DFT results

With r2SCAN, we obtain for bromine at an interstitial site (Br_{i}) in cubic ruthenium monosilicide (RuSi) in Pm-3m (competing low-energy geometry, Br_Si plus the kicked-out Si in an off-lattice position, Br coordination: 8 Ru + 7 Si, d(Br–nearest ideal Si site) = 0.13 Å) a QTAIM atomic charge q(Br) of -0.30 e and a volume of the Br atom's Bader basin of 14.7 Å³.